{"formula": "cubic double perovskite Ba2NbO6Y", "xc": "G0W0 from r2SCAN (with r2SCAN's spin-orbit coupling added)", "calculated Eg^dir (G0W0+SOC) [eV]": 4.92, "calculated ΔEg (direct minus fundamental, SOC-corrected G0W0) [eV]": 0.00}
{"formula": "As2Ca5Se6Sr2Zn2", "sg": "P-3m1", "xc": "G0W0 from r2SCAN (with r2SCAN's spin-orbit coupling added)", "calculated Eg^dir (G0W0+SOC) [eV]": 1.70}
{"formula": "S2Sn", "sg": "R-3m", "xc": "G0W0 from r2SCAN (with r2SCAN's spin-orbit coupling added)", "calculated Eg^dir (G0W0+SOC) [eV]": 2.45, "calculated ΔEg (direct minus fundamental, SOC-corrected G0W0) [eV]": 0.21}
{"formula": "Hf4LiO39ScZr15", "sg": "P1", "xc": "G0W0 from r2SCAN (with r2SCAN's spin-orbit coupling added)", "calculated Eg^dir (G0W0+SOC) [eV]": 2.72, "calculated ΔEg (direct minus fundamental, SOC-corrected G0W0) [eV]": 0.02}
{"formula": "BePo", "sg": "P63mc", "xc": "G0W0 from r2SCAN (with r2SCAN's spin-orbit coupling added)", "calculated Eg^dir (G0W0+SOC) [eV]": 2.04, "calculated ΔEg (direct minus fundamental, SOC-corrected G0W0) [eV]": 0.06}
{"formula": "AsO2", "sg": "Pna21", "xc": "G0W0 from r2SCAN (with r2SCAN's spin-orbit coupling added)", "calculated Eg^dir (G0W0+SOC) [eV]": 4.19, "calculated ΔEg (direct minus fundamental, SOC-corrected G0W0) [eV]": 0.06}
{"formula": "SiTe3Y", "sg": "R-3", "xc": "G0W0 from r2SCAN (with r2SCAN's spin-orbit coupling added)", "calculated Eg^dir (G0W0+SOC) [eV]": 2.20, "calculated ΔEg (direct minus fundamental, SOC-corrected G0W0) [eV]": 0.32}
{"formula": "BeSnAs2", "sg": "Pna21", "xc": "G0W0 from r2SCAN (with r2SCAN's spin-orbit coupling added)", "calculated Eg^dir (G0W0+SOC) [eV]": 1.35, "calculated ΔEg (direct minus fundamental, SOC-corrected G0W0) [eV]": 0.17}
{"formula": "Hf3InO12Rb4Sb", "sg": "P3m1", "xc": "G0W0 from r2SCAN (with r2SCAN's spin-orbit coupling added)", "calculated Eg^dir (G0W0+SOC) [eV]": 5.41, "calculated ΔEg (direct minus fundamental, SOC-corrected G0W0) [eV]": 0.00}
{"formula": "grossite Al4CaO7", "xc": "G0W0 from r2SCAN", "calculated Eg^dir (G0W0+SOC) [eV]": 7.25, "calculated ΔEg (direct minus fundamental, SOC-corrected G0W0) [eV]": 0.00}
{"formula": "MgBe2Te3", "sg": "Cmc21", "xc": "G0W0 from r2SCAN (with r2SCAN's spin-orbit coupling added)", "calculated Eg^dir (G0W0+SOC) [eV]": 3.70, "calculated ΔEg (direct minus fundamental, SOC-corrected G0W0) [eV]": 0.19}
{"formula": "BaH4Zn", "sg": "Pnma", "xc": "G0W0 from r2SCAN (with r2SCAN's spin-orbit coupling added)", "calculated Eg^dir (G0W0+SOC) [eV]": 4.97, "calculated ΔEg (direct minus fundamental, SOC-corrected G0W0) [eV]": 0.03}